Computed values

conversion of the ring species cyclo[CH2CH2CH2CH2CH]* to cyclo[CH2CH2CH2CHCH]* with release of H* onto Ir(100) by harmonic transition-state theory on RPBE//rev-vdW-DF2 -> base-10 logarithm of the forward reaction rate constant in s⁻¹ at 200 °C 10.0, base-10 logarithm of the forward reaction rate constant in s⁻¹ at 300 °C 10.5, base-10 logarithm of the forward reaction rate constant in s⁻¹ at 400 °C 10.9, log10(k_rev/s⁻¹) at 300 °C, per site at unit coverages 6.0